Simulation summary

Within binary-encounter-Bethe (BEB) theory on G0W0 levels//ωB97X-D3(BJ), gaseous InF(OH)2 (name: fluorodihydroxoindium) (remark: not checked against measurements) is found to have an electron ionization (EI) cross-section peak energy of 102 eV.

Within binary-encounter-Bethe (BEB) theory on G0W0 levels//ωB97X-D3(BJ), gaseous SiF(OMe)3 (name: fluorotrimethoxysilane) (remark: not checked against measurements) is found to have an electron ionization (EI) cross-section peak energy of 88 eV.

gaseous NH2Br (name: bromoamine) was studied in binary-encounter-Bethe (BEB) theory on G0W0 levels//ωB97X-D3(BJ) (remark: not checked against measurements), where its electron ionization (EI) cross-section peak energy equals 68 eV.

Within binary-encounter-Bethe (BEB) theory on G0W0 levels//ωB97X-D3(BJ), gaseous AlH(NHMe) (name: hydrido(methylamido)aluminium) (remark: not checked against measurements) is found to have an electron ionization (EI) cross-section peak energy of 64 eV.

Within binary-encounter-Bethe (BEB) theory on G0W0 levels//ωB97X-D3(BJ), gaseous [ZnF2]2 (name: zinc difluoride dimer) (remark: not checked against measurements) is found to have an electron ionization (EI) cross-section peak energy of 134 eV.

Within binary-encounter-Bethe (BEB) theory on G0W0 levels//ωB97X-D3(BJ), gaseous SiCpF (name: (cyclopentadienyl)fluorosilicon) (remark: not checked against measurements) is found to have an electron ionization (EI) cross-section peak energy of 74 eV.

Within binary-encounter-Bethe (BEB) theory on G0W0 levels//ωB97X-D3(BJ), gaseous GeEt (name: ethylgermanium) (remark: not checked against measurements) is found to have an electron ionization (EI) cross-section peak energy of 60 eV.

gaseous BCl(NH2) (name: amidochloroboron) was studied in binary-encounter-Bethe (BEB) theory on G0W0 levels//ωB97X-D3(BJ) (remark: not checked against measurements), where its electron ionization (EI) cross-section peak energy equals 70 eV.

Within binary-encounter-Bethe (BEB) theory on G0W0 levels//ωB97X-D3(BJ), gaseous InCl2 (name: indium dichloride) (remark: not checked against measurements) is found to have an electron ionization (EI) cross-section peak energy of 70 eV.

Within binary-encounter-Bethe (BEB) theory on G0W0 levels//ωB97X-D3(BJ), gaseous SbF3 (name: antimony trifluoride) (remark: not checked against measurements) is found to have an electron ionization (EI) cross-section peak energy of 102 eV.

Within binary-encounter-Bethe (BEB) theory on G0W0 levels//ωB97X-D3(BJ), gaseous InMe3(PH3) (name: trimethyl(phosphine)indium) (remark: not checked against measurements) is found to have an electron ionization (EI) cross-section peak energy of 68 eV.

Within binary-encounter-Bethe (BEB) theory on G0W0 levels//ωB97X-D3(BJ), gaseous MgH(tBu) (name: (tert-butyl)hydridomagnesium) (remark: not checked against measurements) is found to have an electron ionization (EI) cross-section peak energy of 64 eV.